Simulation summary

Calculations on a PKA on the Ga sublattice of GaSb [F-43m] (PKA bonded to 4 Sb, 144-atom supercell, T = 0 K, recoil about 3° off [100] and 53° from the direction to a bonded neighbor, impact parameter 2.0 Å with the Sb atom 4.7 Å ahead) with RPBE molecular dynamics (remark: not checked against measurements) yield a threshold displacement energy for any permanent damage of 11.4 eV.